Simulation summary

According to LDA, a neutral Zr vacancy in Zr4InGe (space group P4/mcc) (24-atom cell) has a density of states within about 0.4 eV of the Fermi level of 0.943 states/eV per atom.

At the LDA level, Fr3HCl2 (space group P-3m1) shows a calculated widest gap near the Fermi level of 2.306 eV and a calculated gap between filled and empty levels of 2.306 eV.

According to PBEsol, ScTi₃Co₆Ni₂ (space group R3m, no. 160) (remark: doubtful: the cell and its end members may not have kept one structure) has an energy of mixing from ScTi3Co8 and ScTi3Ni8 in the R3m structure of 12.83 meV/atom.

According to r2SCAN, the (11-20) surface plane of AuCoO₂ (space group R-3m, no. 166) (12.9 Å film) has a surface energy of 1.36 J/m².

At the PBEsol level, C_N (site 4 of 4) in HfZr₇N₈ (space group C2/m, no. 12) (1 in 24) shows a substitution energy of 1.53 eV.

At the SevenNet-l3i5 (machine-learned potential) level, BaGe₇As₃P₉ (space group P1, no. 1) shows a shear modulus (Hill average) of 17.40 GPa, a Young's modulus (Hill average) of 44.21 GPa, a highest zone-centre vibration of the computed cell of 407.9 cm⁻¹, an energy of mixing from BaGe7P12 and BaGe7As12 in the R-3 structure of 12.54 meV/atom, a Poisson's ratio (Hill average) of 0.270 and a longitudinal speed of sound in a polycrystal of 3.657 km/s.

According to HSE06, Fe₃Sn (space group P6₃/mmc, no. 194) has a calculated band gap of 0.00 eV.

According to revPBE0, ScCu₄In₃O₈ (space group P2/m, no. 10) has a calculated widest gap near the Fermi level of 2.756 eV and a calculated gap between filled and empty levels of 2.756 eV.

According to LDA, In_Sc in Sc₂MnS₄ (space group I4₁/amd, no. 141) (1 in 8) (remark: not the ground state; doubtful: it includes the strain energy of another functional's geometry) has a substitution energy of 3.85 eV.

At the r2SCAN level, the (0001) surface of Rh3In4 (space group R-3m) (14.5 Å film) shows a density of states within about 0.2 eV of the Fermi level of 0.465 states/eV per atom.

According to r2SCAN+rVV10, ZrTaSeTe₃ (space group P3m1, no. 156) has a density of states within about 0.4 eV of the Fermi level of 0.407 states/eV per atom.

According to HSE06, Hg_Ga in Ca₃Pt₄Ga₄ (space group I-42m, no. 121) (1 in 12) has a substitution energy of 1.26 eV.

According to HSE12, the (010) surface plane of KCl₂ (space group C2/m, no. 12) (6.5 Å film) (remark: doubtful: it includes the strain energy of another functional's geometry) has a surface energy of 0.26 J/m².

According to HSE06, Rh5NiAl4 (space group P4/mmm) has a calculated band gap of 0.00 eV.

At the PBEsol level, the (100) surface plane of V₅Sn (space group Cmmm, no. 65) (4.3 Å film) shows a calculated band gap of 0.00 eV.

According to r2SCAN+rVV10, v_Y⁰ in LaYNiCu (space group Amm2, no. 38) (24-atom cell) has a density of states within about 0.4 eV of the Fermi level of 0.771 states/eV per atom.